crystal  symmetry  theory  result
ScHf₂NiCu₂Al₃  Amm2, no. 38  DFT-r2SCAN  reflectance (450 nm) 52 %; reflectance (550 nm) 51 %; reflectance (633 nm) 53 %; reflectance (650 nm) 53 %
YRhPt₂  P4/mmm, no. 123  DFT-r2SCAN  volume 16.8 Å³ per atom
Ta2MnRu  P4/mmm  DFT-r2SCAN  volume 14.9 Å³ per atom
RbTl2InBr4  P2/m  r2SCAN+rVV10  volume 36.8 Å³ per atom
Y₄SbAsS₂  P2/m, no. 10  DFT-r2SCAN  resistivity times mean free path along worst axis 23.2 ×10⁻¹⁶ Ω m²
La₂Co₃CuAs₄  P4̄m2, no. 115  DFT-r2SCAN  electrons per atom (filled shells, La 5d) 2.3; electrons per atom (filled shells, La 4f) 0.2; band centre from the Fermi level (filled shells, La 4f) -1.85 eV; electrons per atom (filled shells, Co 3d) 7.9; band centre from the Fermi level (filled shells, Co 3d) -1.87 eV; electrons per atom (filled shells, Cu 3d) 9.7
Tl2Ag5F12  P-1  DFT-r2SCAN  distance to the next valence band of its spin 0.00 eV
Cs₃GdO₃  C2/m, no. 12  r2SCAN+rVV10  mean Bader basin volume (Cs) 35.6 Å³; mean Bader basin volume (Gd) 17.9 Å³; mean Bader basin volume (O) 20.2 Å³
B₃N₃Cl₆  R3, no. 146  DFT-HSE06  calculated least direct gap 4.19 eV; calculated band gap with spin-orbit coupling 4.13 eV
Ca₉In₄N  I4/m, no. 87  DFT-r2SCAN  permittivity at 633 nm (ε1) -5.2; permittivity at 633 nm (ε2) 8.8
Nb₂VSi₂  P4/mbm, no. 127  DFT-r2SCAN  unscreened plasma energy of free electrons 2.84 eV; lowest plasmon 20.20 eV; sunlight absorbed by an opaque piece 43 %; daylight through a 10 nm film 22 %; width of hyperbolic range 0.00 eV; mean interband ε2 from 800 to 2500 nm 45
LaTa2Al4  I4/mmm  DFT-r2SCAN  states at the Fermi level 0.62 per eV per atom